VTi2O6 in Pnnm, no. 58 by r2SCAN+U -> largest spin moment within a sphere 0.75 μB, mean spin splitting in the top 1 eV of filled states 0.016 eV, mean spin splitting in the bottom 1 eV of empty states 0.014 eV, best other order less best altermagnet 1.1 meV per magnetic atom
wolframite-type MnReO4 in P2/c by r2SCAN+U -> largest spin moment within a sphere 4.09 μB
Sc4MgC2Te in P-6m2 by r2SCAN -> largest spin moment within a sphere 0.12 μB, mean spin splitting in the top 1 eV of filled states 0.005 eV, mean spin splitting in the bottom 1 eV of empty states 0.017 eV, largest spin polarisation of a current 0.0 %, best other order less best altermagnet 0.2 meV per magnetic atom
TaCrS4 in P2/m, no. 10 by r2SCAN+rVV10 -> largest spin moment within a sphere 2.63 μB